r2SCAN+rVV10 predicts that Ba3Ir2O9 [R-3c, rhombohedral] has a largest atomic moment of 0.94 μB, a magnetisation of 0.00 T and a lead of parallel spins over the best other order of -84 meV per magnetic atom. As measured, SrFe2As2 (I4/mmm) has an ordered moment of 0.94 μB (for Fe). r2SCAN meta-GGA predicts that SrFe2As2 [I4/mmm] has a largest atomic moment of 2.86 μB, a magnetisation of 0.00 T, a size of the spin polarisation at Fermi level of 0.00 % and a lead of parallel spins over the best other order of -226 meV per magnetic atom.